Calculated properties

At the PBEsol+SOC level, SrZnSb in P6₃/mmc, No. 194 (remark: doubtful: it includes the strain energy of another functional's geometry) shows a formation enthalpy of -0.57 eV/atom.

At the r²SCAN level, PdNi5 in P-6m2 shows a formation enthalpy of 0.11 eV/atom.

According to r²SCAN+SOC, CdZn₄Se₂Te₃ in R3m, No. 160 (remark: doubtful: it includes the strain energy of another functional's geometry) has a formation enthalpy of -0.64 eV/atom.

According to PET-OMAD-S (machine-learned potential), AgMg₂GaSe₄ in I-42m, No. 121 has a formation enthalpy of -0.81 eV/atom.

According to MS1, RuPtGa₂ in P4/mmm, No. 123 has a formation enthalpy of -0.57 eV/atom.

According to optB88-vdW, Sn₆S₂Se₃Te in C2/m, No. 12 (remark: doubtful: it includes the strain energy of another functional's geometry) has a formation enthalpy of -0.47 eV/atom.

At the r²SCAN+rVV10 level, Ti₄TaRh₃ in P4/mmm, No. 123 shows a formation enthalpy of -0.63 eV/atom.

According to RPA@r²SCAN, TlAlS₂ in I-4m2, No. 119 has a formation enthalpy of -1.12 eV/atom.

According to r²SCAN, Ti₂NAs in R3m, No. 160 has a formation enthalpy of -1.41 eV/atom.

At the r²SCAN level, ZrZnCu₄ in F-43m, No. 216 shows a formation enthalpy of -0.18 eV/atom.

At the PBEsol level, SnSi₆C₂Ge₅ in R3m, No. 160 shows a formation enthalpy of 0.27 eV/atom.

At the r²SCAN level, Mg₂AgGaTe₄ in I-42m, No. 121 shows a formation enthalpy of -0.69 eV/atom.

According to PBEsol, Ba₂SbH in P4/nmm, No. 129 has a formation enthalpy of -0.93 eV/atom.

According to LDA, Li₂InScSe₃S in P1, No. 1 (remark: doubtful: it includes the strain energy of another functional's geometry) has a formation enthalpy of -1.16 eV/atom.

According to r²SCAN, In₃PAs₂ in Imm2, No. 44 has a formation enthalpy of -0.38 eV/atom.

According to RPA@r²SCAN, RbIrS₂ in R-3m, No. 166 has a formation enthalpy of -0.89 eV/atom.

At the r²SCAN level, Ti2VAl2 in Amm2 shows a formation enthalpy of -0.29 eV/atom.

At the LDA level, V2PdAuS4 in P-3m1 (remark: doubtful: it includes the strain energy of another functional's geometry) shows a formation enthalpy of -0.88 eV/atom.

At the r²SCAN-L level, ZrAgCu₄ in F-43m, No. 216 (remark: doubtful: it includes the strain energy of another functional's geometry) shows a formation enthalpy of -0.14 eV/atom.

At the HSE06 level, Mg₂NiZn in Fm-3m, No. 225 shows a formation enthalpy of -0.10 eV/atom.

According to WC, MgZnSi in P-62m has a formation enthalpy of 0.00 eV/atom.

According to LDA, Ti₂Ag₃ in C2/m, No. 12 (remark: doubtful: it includes the strain energy of another functional's geometry) has a formation enthalpy of 0.10 eV/atom.

At the PBEsol level, K3NaAg2Te3 in Amm2 shows a formation enthalpy of -0.68 eV/atom.

According to r²SCAN, TiCo2Al3 in P4/mmm has a formation enthalpy of -0.50 eV/atom.